BLYP predicts that Sr3CdGe4Si (Cm) has a density of states within about 0.4 eV of the Fermi level of 0.239 states/eV per atom. DFT (PBE) predicts that the neutral Cu_i defect in CuSi2P3 (P3m1) (24-atom cell) has a largest shift of a host atom of 0.919 Å. LAK gives tetragonal ZrAl3 a density of states within about 0.4 eV of the Fermi level of 0.244 states/eV per atom. r2SCAN meta-GGA gives a TiCoSi(100) slab (Pnma) (12.2 Å film) a work function of 4.9 eV. MACE-MPA-0 (machine-learned potential) predicts that a HgCd2S2Se(11-20) slab (P3m1) (4.3 Å film) has a surface energy of 0.2 J/m2. DFT (PBEsol) predicts that the neutral V_Pb defect (8-fold site) in PbHfO3 (Pbam) (40-atom cell, from the pure elements) has a formation energy of 4.2 eV. DFT (PBE) gives a theta-Al2O3(100) slab (17.2 Å film) a theoretical smallest direct gap of 4.690 eV. In the lab, bulk Al2O3 (α (sapphire), R-3c) shows a band gap of 8.8 eV. PBE+D3(BJ) gives a sheet of WSSe (R3m) (4 layers) a mean distance to the nearest neighbour of 2.454 Å, a height between the outermost atoms of 21.96 Å and a mean spacing of the layers of 6.231 Å. DFT-LDA gives a CoGa3(100) slab (P42/mnm) (9.4 Å film) a density of states within about 0.2 eV of the Fermi level of 0.562 states/eV per atom. DFT (PBEsol) gives the neutral V_Be defect in wurtzite BeO (P63mc) (36-atom cell) a net spin moment of the cell of 2 μB and a largest spin moment on one atom of 0.289 μB. r2SCAN meta-GGA gives SnGeSeTe (Cm) a theoretical band gap of 0.6 eV. WC predicts that the (110) surface of AuIn4 (Ccce) (11.1 Å film) (remark: doubtful) has a density of states within about 0.2 eV of the Fermi level of 0.362 states/eV per atom. r²SCAN+D3(BJ) gives an alpha-Li3N(11-20) slab (12.6 Å film) (remark: doubtful: it includes the strain energy of another functional's geometry) a surface energy of 1.2 J/m2. DFT (PBEsol) predicts that a Ti3AlN4(11-20) slab (P3m1) (6.4 Å film) has a theoretical band gap of 0.0 eV. DFT (PBE) predicts that Ge substituting for Si in Sc4Ir7Si6 (Im-3m) (1 in 12) has a density of states within about 0.4 eV of the Fermi level of 0.419 states/eV per atom. PET-OMAD-S (machine-learned potential) predicts that ScAl4InN6 (Cm) has a bulk modulus of 230 GPa. DFT (PBE) gives Te substituting for Bi in half-Heusler MgCuBi (F-43m) (1 in 8) (remark: doubtful) a substitution energy of -0.1 eV. MACE-MPA-0 (machine-learned potential) gives the Se_S defect in pyrite-type NiS2 (Pa-3) (1 in 16) a substitution energy of 0.1 eV. PET-MAD-S 1.6 (machine-learned potential) predicts that the neutral C_i defect in ζ-Fe2N-type W2C (24-atom cell, W-rich) has a formation energy of 1.5 eV. DFT (PBE) gives the Nb_W defect in Na2SnWO6 (R-3) (1 in 4) (remark: doubtful: it includes the strain energy of another functional's geometry) a substitution energy of 0.2 eV. DFT (PBEsol) predicts that a rutile-type ZnF2(001) slab (6.3 Å film) has an electron affinity of 4.3 eV. PBEsol+D3(BJ) gives an ordered Ge0.5Si0.5O2(100) slab (C2/m) (13.1 Å film) (remark: doubtful: it includes the strain energy of another functional's geometry) a surface energy of 2.2 J/m2. DFT (PBEsol) predicts that the neutral V_Ga defect in wurtzite GaP (P63mc) (36-atom cell, Ga-rich) has a formation energy of 4.2 eV. DFT (PBE) predicts that the neutral V_N defect in TiHfCN (R3m) (28-atom cell) has a mean outward shift of the defect site's first shell of neighbours of 0.075 Å and a largest shift of a host atom of 0.111 Å. PET-OMat-S (machine-learned potential) gives the Ga_Sn defect in ZrSnSe4 (P2/m) (under -3% of biaxial strain in the (100) plane ({0001} on the underlying hexagonal axes), 1 in 4) (remark: doubtful: it includes the strain energy of another functional's geometry) a substitution energy of 0.1 eV. DFT (PBE) predicts that Mn3Si (Fm-3m) (remark: doubtful) has a density of states within about 0.4 eV of the Fermi level of 0.775 states/eV per atom, a spin polarisation near the Fermi level of 81.60 % and a largest spin moment on one atom of 2.523 μB. As measured, it has an ordered moment of 1.7 μB (DO3, for Mn, B site, neutron diffraction). r2SCAN meta-GGA gives the (11-20) surface of C3Si5 (R3m) (4.8 Å film) a work function of 4.8 eV. r2SCAN meta-GGA gives the neutral V_S defect (next to 1 Zr) in perovskite BaZrS3 (40-atom cell) (remark: doubtful: the moment doesn't fit the electron count, so bands are partly filled on this k-mesh) a net spin moment of the cell of 1.093 μB and a largest spin moment on one atom of 0.144 μB. PBE+D3(BJ) predicts that a ZnSnN2(100) slab (Pca21) (14.8 Å film) has an electron affinity of 5.1 eV. DFT (PBE) gives ordered Al0.5In1.5O3 (Cm) a mean distance from In to its 4 nearest neighbours of 2.112 Å and a mean distance from Al to its 4 nearest neighbours of 1.960 Å. HSE06@PBE predicts that NaH (Fm-3m) has a theoretical band gap of 4.9 eV. DFT (PBEsol) gives KNaGa2Te4 (I422) a bulk modulus of 23 GPa.